Simulation summary

Compound  System  Functional  Remark  Result
bare non-crystalline Al2O3  surface O atom (bonded to H and 2 Al; donating an H bond to O; 0.2 Å below the adsorbate-free surface's top heavy atom) beside reacted H2O (split into OH (on Al) and H (on O)), adsorbed at a surface density of 0.90 × 10¹⁴ per cm²  r²SCAN+rVV10  one small patch, and a learned potential made the glass; other products may be lower  O–H bond length 1.00 Å; d_min(O–Al) 1.80 Å; longest O–Al bond length 1.86 Å; H···A contact length of the donated hydrogen bond (A = O) 1.62 Å
α-cristobalite SiO2(101) with 4.9 single silanols per nm²  O atom (in C7H12NOZr; bonded to H and Zr; accepting an H bond from O, donating an H bond to O) of the adsorbed product of the step O-Zr(C5H5)(NMe2)2* + H2O → O-Zr(C5H5)(NMe2)(OH)* + HNMe2 (earlier: ZrCp(NMe2)3 binds at O-H and loses NMe2 as HNMe2), coverage 0.61 per nm²  r²SCAN+rVV10  the product may have lower forms  O–H bond length 0.97 Å; O–Zr bond length 1.97 Å; accepted H-bond length (H···acceptor, O donor) 1.70 Å; H···A contact length of the donated hydrogen bond (A = O) 2.00 Å; z − z(top heavy atom of the adsorbate-free surface) 1.2 Å
OH-terminated m-HfO2(-111) (terminal OH: 2.3 nm⁻², bridging OH: 2.3 nm⁻²)  surface O atom (bonded to 2 H and Hf; donating an H bond to Cl; 0.2 Å above the adsorbate-free surface's top heavy atom) beside intact adsorbed TiCl4, adsorbed at a surface density of 0.76 × 10¹⁴ per cm²  r²SCAN+rVV10  a bond of the surface opens  O–H bond length 0.97 Å; O–Hf bond length 2.27 Å; H···A contact length of the donated hydrogen bond (A = Cl) 2.49 Å